DFT results

Compound	Case	Theory	Remark	Bader effective charge of chlorine in the ground state [e]
OH-terminated α-cristobalite SiO2(101) bearing 4.9 single Si–OH groups per square nanometer	Cl atom (in C3H9ClSbSiTe; bonded to Sb) of the adsorbed product of the step O-SbCl2* + Te(SiMe3)2 → O-SbCl(Te(SiMe3))* + SiMe3Cl (earlier: SbCl3 binds at O-H and loses Cl as HCl), adsorbed at an areal density of 0.61/nm²	r2SCAN on r2SCAN+rVV10 geometries	the product may have lower forms	-0.59